{"compound": "Si(111) covered by 1 ML H (one per top Si atom)", "system": "etch step (*Si)SiH3 + HF(g) → *SiH + SiH3F(g) (HF breaking the last Si-Si back bond), in-plane supercell area: 1.15 nm2", "method": "r2SCAN+rVV10", "remark": "not checked against measurements", "ΔE_ads before reaction (negative if bound) [eV]": -0.16, "energy of reaction between the separated reactants and the separated products [eV]": -0.98, "final-state energy before desorption, relative to the separated reactants [eV]": -1.07, "desorption energy (E_des) of the gas-phase product [eV]": 0.09}
{"compound": "amorphous SiO2 with 4.1 OH per nm²", "system": "reaction O-Si(nPr)(OMe)2* + H2O → O-Si(nPr)(OH)(OMe)* + MeOH (co-reactant's ligand exchange; following O-H* + Si(nPr)(OMe)3 → O-Si(nPr)(OMe)2* + MeOH; the grafted Si is bonded to one O of the surface), 1.45 nm² cell", "method": "ωB97M-V//r2SCAN+rVV10 with a CCSD(T) cluster correction", "remark": "not checked against measurements; one patch of a glass that a learned potential made", "adsorption energy of the reactant before it reacts (negative values mean binding) [eV]": -0.33, "E(separated products) − E(separated reactants) [eV]": 0.18, "product-complex energy relative to the separated reactants (products adsorbed, not yet desorbed) [eV]": -0.14, "E_des of the gaseous product [eV]": 0.32}